DFT results

Li4Mn3O16Sn2Ti3 (Cm); r2SCAN+U; J_s 0.19 T
intermetallic Mg2IrPt9 (P4/mmm); DFT (r2SCAN); J_s 0.12 T; electron spin polarisation at ε_F -5 %
rubidium vanadium chloride (RbVCl5) (Imm2); r2SCAN+U+rVV10; J_s 0.050 T
strontium nickel palladium oxide (SrNiPdO4) (Imma); r2SCAN+U; J_s 0.26 T